DFT results

formula  space group  method  avg. Im ε_inter for λ from 800 to 2500 nm
Y5Ga2Si2  Cmce, orthorhombic  DFT (r2SCAN)  27